First-principles data

formula  space group  case  method  remark  E_form [eV]
triclinic Rb₄CuSi₂O₇  #2  neutral Rb self-interstitial (Rbᵢ), 28-atom cell, chemical potentials of the pure elements  WC  doubtful: it includes the strain energy of another functional's geometry  -0.33
Cu2SiTe4  I-42m  neutral Cu vacancy, 35-atom cell, from the pure elements  HSE06  doubtful: it includes the strain energy of another functional's geometry  1.26
Sr2Ag3GaAl4  P-4m2  neutral Ag vacancy (4-fold site), 30-atom cell, from the pure elements  HSE06  doubtful: it includes the strain energy of another functional's geometry  0.87
monoclinic Cd₃HgZn₂Te₆  #6  neutral Zn vacancy defect (Vac_Zn) (site 2 of 2), 24-atom cell, chemical potentials of the pure elements  mBEEF  doubtful: it includes the strain energy of another functional's geometry  2.54
In2Sn3S7  P21/m  neutral S vacancy (site 2 of 7), 48-atom cell, from the pure elements  LDA  doubtful: it includes the strain energy of another functional's geometry  1.69
In7PAs4Sb2  R3m  neutral In vacancy (site 3 of 7), 42-atom cell, from the pure elements  PBEsol  doubtful: it relaxed to a cell whose proportions differ from the given one's by over 8%  1.38
monoclinic MgCd₂Zn₃Se₆  #8  neutral interstitial O (Oᵢ), 36-atom cell, chemical potentials of the pure elements  r2SCAN+rVV10  doubtful: it includes the strain energy of another functional's geometry  -0.39
rhombohedral Sb₄Se₃  #166  neutral Sb self-interstitial (Sbᵢ), Sb-rich limit, 28-atom supercell  r2SCAN+D3(BJ)  -  2.33
TiMo2Se6  P3m1  neutral Mo vacancy (site 1 of 2), 36-atom cell, from the pure elements  SevenNet-l3i5 (machine-learned potential)  doubtful: it includes the strain energy of another functional's geometry  3.55
cubic Ti₃In  #225  neutral interstitial N (Nᵢ), Ti-rich limit, 32-atom supercell  r2SCAN  -  -2.55
rhombohedral YSc₂N  #166  neutral Y-on-Sc antisite (Y_Sc), 36-atom cell, chemical potentials of the pure elements  HSE06  doubtful: it includes the strain energy of another functional's geometry  0.44
monoclinic HfWO₅  #6  neutral W vacancy defect (Vac_W) (site 2 of 2), 28-atom cell, chemical potentials of the pure elements  AM05  doubtful: it includes the strain energy of another functional's geometry  15.40
tetragonal La₂CuZn₄Ga₃  #115  neutral Ga vacancy defect (Vac_Ga) (4-fold site), 30-atom cell, chemical potentials of the pure elements  r2SCAN  -  1.77
monoclinic SrAuBiSe₃  #11  neutral Se vacancy defect (Vac_Se) (next to 2 Bi, 2 Se and 3 Sr), 24-atom cell, chemical potentials of the pure elements  r2SCAN+SOC  doubtful: it includes the strain energy of another functional's geometry  1.70
trigonal InGa₂N₂As  #156  neutral Ga vacancy defect (Vac_Ga) (next to 4 N), 48-atom cell, chemical potentials of the pure elements  r2SCAN+D4  doubtful  3.79
cubic RuSeTe  #198  neutral Se-on-Ru antisite (Se_Ru), 24-atom cell, chemical potentials of the pure elements  r2SCAN  -  3.89
triclinic sodium pyrosulphate  #2  neutral O vacancy defect (Vac_O) (site 7 of 7), 44-atom cell, chemical potentials of the pure elements  SevenNet-l3i5 (machine-learned potential)  -  2.14
RhPt5In2  Pbam  neutral Pt vacancy (site 3 of 3), 32-atom cell, from the pure elements  MS-PBEl  doubtful: it includes the strain energy of another functional's geometry  1.47
orthorhombic Ti₅Ge₂Si  #69  neutral Si-on-Ge antisite (Si_Ge), 32-atom cell, chemical potentials of the pure elements  r2SCAN  -  -0.26
orthorhombic SnSi₄C  #44  neutral Si-on-C antisite (Si_C), 30-atom cell, chemical potentials of the pure elements  PET-MAD-S 1.6 (machine-learned potential)  -  -1.31
triclinic Zr₄CN₃  #2  neutral C-on-N antisite (C_N) (site 3 of 3), 32-atom cell, chemical potentials of the pure elements  PET-MAD-S 1.6 (machine-learned potential)  -  1.51
hexagonal Nb₄B₂SnGe  #187  neutral Sn-on-Ge antisite (Sn_Ge), 32-atom cell, chemical potentials of the pure elements  PBEsol  -  0.75
Zr4Ru5Ga  P4/mmm  neutral Zr-on-Ru antisite (site 1 of 3), 40-atom cell, from the pure elements  MACE-MPA-0 (machine-learned potential)  -  2.52
Cd2Zn2S3Se  Amm2  neutral Se vacancy, 32-atom cell, from the pure elements  PBEsol  -  2.46
rhombohedral In₆Al₂P₇Sb  #160  neutral In vacancy defect (Vac_In) (site 6 of 6), 48-atom cell, chemical potentials of the pure elements  PET-OMat-S+D3(BJ) (machine-learned potential)  -  3.67
hexagonal Hf₄ZnAlN₂  #187  neutral N vacancy defect (Vac_N), 32-atom cell, chemical potentials of the pure elements  PBEsol  -  4.69
tetragonal CaAuBi₂  #129  neutral Bi-on-Au antisite (Bi_Au), 32-atom cell, chemical potentials of the pure elements  r2SCAN+D3(BJ)-ATM  -  0.92
rhombohedral Sc₂IrNi₃  #166  neutral Ni vacancy defect (Vac_Ni), 24-atom cell, chemical potentials of the pure elements  HSE06  doubtful: it includes the strain energy of another functional's geometry  1.90
monoclinic Zr₂TiN₂  #12  neutral N vacancy defect (Vac_N) (next to 2 Ti and 4 Zr), 30-atom cell, chemical potentials of the pure elements  r2SCAN  -  4.30
trigonal CsNaPbF₆  #149  neutral F self-interstitial (Fᵢ), 27-atom cell, chemical potentials of the pure elements  r2SCAN+rVV10  -  0.23
cubic Sc₂AgGa  #225  neutral Sc vacancy defect (Vac_Sc), 32-atom cell, chemical potentials of the pure elements  HSE06  doubtful: it includes the strain energy of another functional's geometry  2.15
WSe2  P-6m2  neutral W vacancy (site 3 of 3), 36-atom cell, Se-rich  PBEsol  doubtful: it includes the strain energy of another functional's geometry  3.26